Computed values

1. Fe2Ir4Pt3 in C2/m: r2SCAN (remark: not the ground state) total magnetic moment per atom 0.8 μB per atom
2. C38-type AlMnGe, uniaxial [100] strain of +1%: optB88-vdW total magnetic moment per atom 0.6 μB per atom; vs observed: unstrained AlMnGe (Cu2Sb type, P4/nmm): saturation moment per atom = 0.567 μB (spontaneous moment)
3. manganese nickel antimonide (MnNiSb2) in P-3m1: AM05 (remark: not the ground state) total magnetic moment per atom 0.9 μB per atom
4. Co-Ni-Al compound Co3NiAl2 in Cm: AM05 total magnetic moment per atom 0.4 μB per atom